Computed values

formula  space group  case  method  remark  result
intermetallic LaSn  Cmcm  -  HSE06  -  electronic density of states near the Fermi level (within about 0.2 eV) 0.580 states/eV per atom; average Fermi velocity 4.357 10⁵ m/s
intermetallic Pt2NiCu3(001)  I41/amd  11.0 Å film  r2SCAN+rVV10  -  electronic density of states near the Fermi level (within about 0.2 eV) 0.955 states/eV per atom
niobium nitride Nb3N  Pnma  (100) surface, 5.5 Å film  PBEsol  -  electronic density of states near the Fermi level (within about 0.2 eV) 0.628 states/eV per atom
TaPt  P4/nmm  (110) surface, 9.4 Å film  LDA  -  electronic density of states near the Fermi level (within about 0.2 eV) 0.778 states/eV per atom
lanthanum cobalt iridium germanide LaCoIrGe2  I-4m2  (100) surface, 4.1 Å film  r2SCAN+rVV10  -  electronic density of states near the Fermi level (within about 0.2 eV) 0.742 states/eV per atom
yttrium palladium germanide Y2PdGe  Amm2  -  r²SCAN  -  electronic density of states near the Fermi level (within about 0.2 eV) 0.431 states/eV per atom; average Fermi velocity 3.799 10⁵ m/s
Co2CaBP(100)  I4mm  3.6 Å film  PBEsol  -  electronic density of states near the Fermi level (within about 0.2 eV) 1.092 states/eV per atom
intermetallic CaMgLa2(110)  P4mm  10.4 Å film  LDA  -  electronic density of states near the Fermi level (within about 0.2 eV) 1.243 states/eV per atom
intermetallic TiNbMoCo(100)  Imm2  11.1 Å film  r²SCAN  -  electronic density of states near the Fermi level (within about 0.2 eV) 1.101 states/eV per atom
intermetallic Pt2Ni(001)  I41/amd  22.8 Å film  r²SCAN  doubtful  electronic density of states near the Fermi level (within about 0.2 eV) 1.120 states/eV per atom; spin polarization near E_F -55.89 %
intermetallic AuPb3(101)  I-42m  8.0 Å film  r²SCAN  doubtful  electronic density of states near the Fermi level (within about 0.2 eV) 0.422 states/eV per atom
TaPt2S3Se3  Cm  -  r2SCAN+D3(BJ)  -  electronic density of states near the Fermi level (within about 0.2 eV) 0.477 states/eV per atom
CaPtAs  P-6m2  (11-20) surface, 6.3 Å film  r²SCAN  -  electronic density of states near the Fermi level (within about 0.2 eV) 0.327 states/eV per atom
intermetallic Mn2Pd3(001)  I4/mmm  15.5 Å film  r²SCAN  not the ground state  electronic density of states near the Fermi level (within about 0.2 eV) 0.382 states/eV per atom; spin polarization near E_F -30.08 %; maximum local spin moment 4.240 Bohr magnetons
hafnium gallium carbide Hf2GaC  R-3m  (11-20) surface, 6.5 Å film  rev-vdW-DF2  doubtful  electronic density of states near the Fermi level (within about 0.2 eV) 0.693 states/eV per atom
gold bismuth antimonide AuBi2Sb  R-3m  (10-10) surface, 3.7 Å film  PBEsol  doubtful  electronic density of states near the Fermi level (within about 0.2 eV) 0.396 states/eV per atom
La6In2Sb  -  (10-10) film, about 8 Å thick (on the ordered crystal's own axes), with Al for the outermost In  PBEsol  -  electronic density of states near the Fermi level (within about 0.2 eV) 1.623 states/eV per atom
NiPSe3  C2/m  -  rVV10  not the ground state  electronic density of states near the Fermi level (within about 0.2 eV) 0.491 states/eV per atom; spin polarization near E_F 13.03 %; maximum local spin moment 1.059 Bohr magnetons
intermetallic Sc5Ru4In(101)  P4/mmm  9.4 Å film  HISS  doubtful  electronic density of states near the Fermi level (within about 0.2 eV) 0.516 states/eV per atom
lanthanum nickel copper silicide LaNiCuSi2  -  thin film exposing the (100) face, about 8 Å thick (on the ordered crystal's own axes), with Zn for the outermost Cu  HSE06  -  electronic density of states near the Fermi level (within about 0.2 eV) 0.367 states/eV per atom
intermetallic Cr6Rh5Pt(001)  Immm  11.2 Å film  LDA  doubtful  electronic density of states near the Fermi level (within about 0.2 eV) 1.214 states/eV per atom; spin polarization near E_F 13.37 %
tantalum tungsten molybdenum silicide TaWMoSi6  I4mm  (110) surface, 9.1 Å film  r2SCAN+SOC  doubtful  electronic density of states near the Fermi level (within about 0.2 eV) 0.458 states/eV per atom
intermetallic Pt2PdIn4  R-3m  -  r²SCAN  -  electronic density of states near the Fermi level (within about 0.2 eV) 0.431 states/eV per atom
TiNb4  C2/m  (100) surface, 20.2 Å film  LDA  -  electronic density of states near the Fermi level (within about 0.2 eV) 1.456 states/eV per atom
intermetallic Hf2Pd2Au(001)  Cmcm  9.7 Å film  HSE06  -  electronic density of states near the Fermi level (within about 0.2 eV) 0.457 states/eV per atom
intermetallic TaW2Mo(010)  Imm2  6.7 Å film  optB86b-vdW  doubtful  electronic density of states near the Fermi level (within about 0.2 eV) 0.999 states/eV per atom
intermetallic CaCoGa4(001)  Pmma  6.8 Å film  HSE06  -  electronic density of states near the Fermi level (within about 0.2 eV) 0.662 states/eV per atom
Ta4Rh5  I4/mmm  (100) surface, 8.4 Å film  PBEsol  -  electronic density of states near the Fermi level (within about 0.2 eV) 0.862 states/eV per atom
BaAu2ZnIn  I-4m2  (100) surface, 6.7 Å film  PBEsol  -  electronic density of states near the Fermi level (within about 0.2 eV) 0.436 states/eV per atom
L10 IrTa  -  -  mBEEF  -  electronic density of states near the Fermi level (within about 0.2 eV) 0.711 states/eV per atom; average Fermi velocity 6.510 10⁵ m/s
intermetallic CaSc2Zn9(100)  C2/m  8.5 Å film  HISS  -  electronic density of states near the Fermi level (within about 0.2 eV) 0.496 states/eV per atom
intermetallic Ti8Zn(110)  I4/mmm  12.2 Å film  WC  -  electronic density of states near the Fermi level (within about 0.2 eV) 1.830 states/eV per atom